GdPtBi (F-43m), species: H2 | r²SCAN | energy liberated on incorporation of H2 0.00 eV per molecule | relative mass taken up as H2 in the first step 0.00 %
copper disulphide (CuS2) (Pnnm) | derived from the RPA on formation and cohesion (on PBEsol's orbitals) | formation energy per sulfur atom in the random phase approximation -0.23 eV
RbK4As2 (R-3m) | r2SCAN+rVV10 | atomic volume 36.1 Å3/atom
Na2BaAs2 (I4/mmm) | HSE | atomic volume 27.1 Å3/atom
Cs4SrSb2 (R-3m) | GGA-PBE | mass per unit volume 3.12 g/cm3 | decomposition energy ΔE_d (compound minus competing phases) 177 meV per atom | cohesive energy E_c 1.79 eV atom⁻¹ | D(E_F) 0.19 per eV per atom
uranic oxide (UO3) (Pmmm) | r²SCAN | mass per unit volume 6.48 g/cm3 | decomposition energy ΔE_d (compound minus competing phases) 23 meV per atom | cohesive energy E_c 6.69 eV atom⁻¹ [lab value: UO3 (phase not stated): density 7.29 g/cm³ (288 to 298 K)]
phenakite-type LiGaSiO4 | r²SCAN | mass per unit volume 3.45 g/cm3 | decomposition energy ΔE_d (compound minus competing phases) -20 meV per atom | cohesive energy E_c 5.52 eV atom⁻¹
Ba2Pb (Fm-3m) | r2SCAN+rVV10 | shear modulus 10 GPa | Young's modulus (Y) 25 GPa
NaFeAlH6 (F-43m) | GGA-PBE | mass per unit volume 2.94 g/cm3 | cohesive energy E_c 2.63 eV atom⁻¹
NaOsO3 (R-3c) | r²SCAN | mass per unit volume 7.95 g/cm3 | decomposition energy ΔE_d (compound minus competing phases) 14 meV per atom | cohesive energy E_c 4.98 eV atom⁻¹
GaGeBr5 (P-1) | r2SCAN, of the electrons alone | real part of the refractive index 1.947 | linear birefringence 0.125
LiRaSeF (R-3m) | r2SCAN+rVV10 | mass per unit volume 5.60 g/cm3 | decomposition energy ΔE_d (compound minus competing phases) 130 meV per atom | cohesive energy E_c 4.32 eV atom⁻¹
LiCr2F6 (Pc), transition: Curie | r2SCAN fit to orders, Monte Carlo | Curie temperature from exchange parameters fitted to energies of magnetic configurations 84 K
ZrTiNi (Cmcm) | r²SCAN | mass per unit volume 6.66 g/cm3 | cohesive energy E_c 5.31 eV atom⁻¹ | D(E_F) 0.83 per eV per atom
LuCoGaO4 (R3m) | r2SCAN+U | net magnetic moment μ 0.00 μB/atom
Rb2HgSnO4 (P4/mmm) | r2SCANh | calculated E_gap 0.85 eV
Mg2ZnBeSe4 (I-4) | r2SCANh | atomic volume 22.9 Å3/atom
Re2BeB2 (Cmmm) | r²SCAN | net magnetic moment μ 0.00 μB/atom
GaAlO3 (R-3) | r²SCAN | position of the strongest Raman peak above 50 cm⁻¹ 731 cm⁻¹ | Raman scattering efficiency of the strongest peak above 50 cm⁻¹ 27.2 10⁻⁹ per cm and steradian | differential Raman cross-section per unit volume summed over all non-LO lines above 50 cm⁻¹ 52.3 10⁻⁹ per cm and steradian | fraction of the total integrated Raman intensity in the strongest peak 52 % | highest Γ-point phonon frequency without LO–TO splitting 731 cm⁻¹
MgCo3O4 (R-3m) | r²SCAN | mass per unit volume 5.97 g/cm3 | cohesive energy E_c 4.89 eV atom⁻¹
CaTiNi2Sb2 (P-4m2) | GGA-PBE | net magnetic moment μ 0.00 μB/atom
La2TeI2 (R-3m) | rev-vdW-DF2 | mass per unit volume 5.73 g/cm3 | decomposition energy ΔE_d (compound minus competing phases) -1 meV per atom | D(E_F) 0.56 per eV per atom
LiCuI2 (P3m1) | r2SCAN+rVV10 | bulk modulus 28 GPa
Cs2Mn3Te4 (C222), transition: Curie | PBE force theorem | paramagnetic Curie temperature θ_p (force theorem) -1448 K